{"compound": "CaZn5Te6", "space_group": "P-31m", "method": "TM", "remark": "doubtful: the cell and its end members may not have kept one structure", "energy of mixing from CaTe and ZnTe in the P63/mmc structure [meV/atom]": 51.19}